First-principles data

Crystal & Space group & Case & Theory & Remark & Result \\
\hline
Sr2Ag3GaAl4 & P-4m2 & neutral Ag vacancy (4-fold site), 30-atom cell & r2SCAN+SOC & - & DOS within ~0.4 eV of EF 0.430 states/eV per atom \\
BaPt₂Al₂(101) slab & I4/mmm & thickness t = 8.0 Å & SevenNet-l3i5 (machine-learned potential) & - & γ_surf 0.74 J/m^2 \\
SrMg2F6 & P-31m & - & DFT (PBEsol) & - & orientationally averaged electronic relative permittivity εr,∞ 2.025; directionally averaged long-wavelength refractive index 1.423; birefringence (ne − no) 0.000 \\
Mn₃Co(100) slab & I4/mmm & thickness t = 3.5 Å & HSE12 & - & DOS within ~0.2 eV of EF 0.247 states/eV per atom; spin polarisation in the vicinity of the Fermi level 2.68 %; maximum spin magnetic moment on a single atom 4.171 μ_B \\
PdAuIn₂(110) slab & Fm-3m & thickness t = 9.4 Å & HSE06 hybrid DFT & - & calculated band gap 0.00 eV \\
Ti₃CAsN & P-3m1 & point defect V_C⁰, 48-atom cell, chemical potentials of the pure elements & r2SCAN+SOC & doubtful: it includes the strain energy of another functional's geometry & E_form 2.58 eV \\
Hf₃TaC₂N₂ & Cmmm & point defect V_Hf⁰ (next to 2 C and 4 N), 32-atom cell, chemical potentials of the pure elements & DFT (PBEsol) & - & E_form 3.78 eV \\
CdPo (cadmium polonide) & F-43m & (110) surface, thickness t = 14.2 Å & r2SCAN meta-GGA & - & electron affinity χ 4.28 eV \\